the gas-phase dissociative ionization e⁻ + Si(NEtMe)(OMe)2 → Si(NEtMe)(OMe)⁺ + OCH3 + 2 e⁻ / B2GP-PLYP-D3(BJ)//ωB97X-D3(BJ) (remark: not checked against measurements) / reaction threshold energy from thermochemistry at 0 K: 10.59 eV
gas-phase ion-pair formation e⁻ + Si(O)HMe → Si(O)H⁺ (rearranged) + CH3⁻ + e⁻ / r2SCAN-D4//ωB97X-D3(BJ) (remark: not checked against measurements) / reaction threshold energy from thermochemistry at 0 K: 10.07 eV
reaction SeOCl2(g) + e⁻ → SeCl2⁺(g) + O(g) + 2e⁻ / CCSD(T)//ωB97X-D3(BJ) (remark: not checked against measurements) / reaction threshold energy from thermochemistry at 0 K: 12.97 eV
the gas-phase dissociative ionization e⁻ + WH2F → WH2 + F⁺ + 2 e⁻ / PBE0-D3(BJ)//ωB97X-D3(BJ) (remark: not checked against measurements) / reaction threshold energy from thermochemistry at 0 K: 23.10 eV
ionizing electron–Se(SiH3)2 collision in the gas phase that yields the Se(SiH3) cation, a neutral SiH3 fragment and 2 free electrons / r2SCAN-D4//ωB97X-D3(BJ) (remark: not checked against measurements) / reaction threshold energy from thermochemistry at 0 K: 12.24 eV
the gas-phase ion-pair formation e⁻ + IrCp(CO)(NMe3) → IrCp(NMe3)⁻ (rearranged) + CO⁺ + e⁻ / PBE0-D3(BJ)//ωB97X-D3(BJ) (remark: not checked against measurements) / reaction threshold energy from thermochemistry at 0 K: 16.84 eV
the gas-phase dissociative electron attachment e⁻ + PH2(OtBu) → PH(OtBu)⁻ + H / CCSD(T)//ωB97X-D3(BJ) (remark: not checked against measurements) / reaction threshold energy from thermochemistry at 0 K: 2.41 eV
gas-phase dissociative electron attachment e⁻ + ZrCl(OMe) → ZrCl⁻ + OCH3 / B2GP-PLYP-D3(BJ)//ωB97X-D3(BJ) (remark: not checked against measurements; a ground state's spin is unsure; spin-contaminated) / reaction threshold energy from thermochemistry at 0 K: 4.32 eV
the gas-phase dissociative electron attachment e⁻ + SiFCl3 → SiFCl2 + Cl⁻ / CCSD(T)//ωB97X-D3(BJ) (remark: not checked against measurements) / reaction threshold energy from thermochemistry at 0 K: 1.30 eV
the gas-phase ion-pair formation e⁻ + ScH2(NH2) → ScH2⁺ + NH2⁻ + e⁻ / r2SCAN-D4//ωB97X-D3(BJ) (remark: not checked against measurements; a ground state's spin is unsure) / reaction threshold energy from thermochemistry at 0 K: 10.44 eV
dissociative attachment process e + SnFBr3 → Br + SnFBr2⁻ in the gas phase / r2SCAN-D4//ωB97X-D3(BJ) (remark: not checked against measurements) / reaction threshold energy from thermochemistry at 0 K: -0.98 eV
gas-phase ion-pair formation e⁻ + SiH3(OSiMe3) → SiH3⁻ + OSiMe3⁺ (rearranged) + e⁻ / B2GP-PLYP-D3(BJ)//ωB97X-D3(BJ) (remark: not checked against measurements) / reaction threshold energy from thermochemistry at 0 K: 10.20 eV
gas-phase dissociative ionization e⁻ + Rh(acac)2 → Rh(acac) + acac⁺ (rearranged) + 2 e⁻, acac: acetylacetonato / r2SCAN-D4//ωB97X-D3(BJ) (remark: not checked against measurements; a ground state's spin is unsure) / reaction threshold energy from thermochemistry at 0 K: 12.66 eV
gas-phase dissociative ionization e⁻ + HfCpBr3 → HfCpBr2 + Br⁺ + 2 e⁻ / r2SCAN-D4//ωB97X-D3(BJ) (remark: not checked against measurements) / reaction threshold energy from thermochemistry at 0 K: 16.16 eV
gas-phase dissociative ionization e⁻ + Sn(OH)(OiPr) → Sn(OH)⁺ + OiPr + 2 e⁻ / ωB97M-V//ωB97X-D3(BJ) (remark: not checked against measurements) / reaction threshold energy from thermochemistry at 0 K: 10.24 eV
the gas-phase dissociative ionization e⁻ + C6H6 → Ph + H⁺ + 2 e⁻, parent molecule: benzene / r2SCAN-D4//ωB97X-D3(BJ) / reaction threshold energy from thermochemistry at 0 K: 18.17 eV
the gas-phase dissociative ionization e⁻ + W(CO)4(SMe2) → W(CO)3(SMe2)⁺ + CO + 2 e⁻ / PBE0-D3(BJ)//ωB97X-D3(BJ) (remark: not checked against measurements) / reaction threshold energy from thermochemistry at 0 K: 9.27 eV
gas-phase dissociative electron attachment e⁻ + SiMeF → SiF⁻ + CH3 / B2GP-PLYP-D3(BJ)//ωB97X-D3(BJ) (remark: not checked against measurements) / reaction threshold energy from thermochemistry at 0 K: 2.35 eV
the gas-phase dissociative ionization e⁻ + Nb(OH)3 → Nb(OH)2⁺ + OH + 2 e⁻ / CCSD(T)//ωB97X-D3(BJ) (remark: not checked against measurements; a ground state's spin is unsure) / reaction threshold energy from thermochemistry at 0 K: 11.75 eV
the gas-phase ion-pair formation e⁻ + Nb(NEt2)2 → Nb(NEt2)⁻ + NEt2⁺ (rearranged) + e⁻ / PBE0-D3(BJ)//ωB97X-D3(BJ) (remark: not checked against measurements) / reaction threshold energy from thermochemistry at 0 K: 8.36 eV
gas-phase reaction e + SiF2(NH3) → SiF(NH3) + F⁺ + 2e / PBE0-D3(BJ)//ωB97X-D3(BJ) (remark: not checked against measurements) / reaction threshold energy from thermochemistry at 0 K: 23.68 eV
reaction AsOCl2(g) + e⁻ → AsCl2⁺(g) + O(g) + 2e⁻ / r2SCAN-D4//ωB97X-D3(BJ) (remark: not checked against measurements) / reaction threshold energy from thermochemistry at 0 K: 12.16 eV
gas-phase dipolar dissociation e⁻ + PtBr(CO)2 → PtBr(CO)⁻ + CO⁺ + e⁻ / CCSD(T)//ωB97X-D3(BJ) (remark: not checked against measurements) / reaction threshold energy from thermochemistry at 0 K: 11.25 eV
ion-pair production in the gas phase (e + Si2H5 → SiH3SiH⁺ + H⁻ + e) / r2SCAN-D4//ωB97X-D3(BJ) (remark: not checked against measurements) / reaction threshold energy from thermochemistry at 0 K: 10.70 eV
gas-phase dissociative ionization e⁻ + CF3CF=CH2 → CF3CFCH⁺ (rearranged) + H + 2 e⁻, parent molecule: 2,3,3,3-tetrafluoropropene / B2GP-PLYP-D3(BJ)//ωB97X-D3(BJ) (remark: this method's mean absolute error is over its lab check's limit) / reaction threshold energy from thermochemistry at 0 K: 12.65 eV
the gas-phase ion-pair formation e⁻ + SnCl2Br2 → SnCl2Br⁺ + Br⁻ + e⁻ / PBE0-D3(BJ)//ωB97X-D3(BJ) (remark: not checked against measurements) / reaction threshold energy from thermochemistry at 0 K: 8.23 eV
gas-phase dissociative electron attachment e⁻ + ZrCp(NH2)2 → ZrCp(NH2)⁻ + NH2 / ωB97M-V//ωB97X-D3(BJ) (remark: not checked against measurements; a ground state's spin is unsure) / reaction threshold energy from thermochemistry at 0 K: 4.01 eV
the gas-phase dissociative ionization e⁻ + SnCl4(PH3) → SnCl3(PH3)⁺ + Cl + 2 e⁻ / ωB97M-V//ωB97X-D3(BJ) (remark: not checked against measurements) / reaction threshold energy from thermochemistry at 0 K: 10.41 eV
reaction SiOClBr(g) + e⁻ → SiClBr(g) + O⁻(g) / r2SCAN-D4//ωB97X-D3(BJ) (remark: not checked against measurements) / reaction threshold energy from thermochemistry at 0 K: 4.12 eV
reaction TeBr3(g) + e⁻ → TeBr2(g) + Br⁻(g) / PBE0-D3(BJ)//ωB97X-D3(BJ) (remark: not checked against measurements) / reaction threshold energy from thermochemistry at 0 K: -1.96 eV
the gas-phase dissociative electron attachment e⁻ + B(allyl)Cl2 → BCl2 + allyl⁻ / r2SCAN-D4//ωB97X-D3(BJ) (remark: not checked against measurements) / reaction threshold energy from thermochemistry at 0 K: 3.03 eV
gas-phase dissociative ionization e⁻ + GeH2(OMe2) → GeH(OMe2) + H⁺ + 2 e⁻ / ωB97M-V//ωB97X-D3(BJ) (remark: not checked against measurements) / reaction threshold energy from thermochemistry at 0 K: 16.45 eV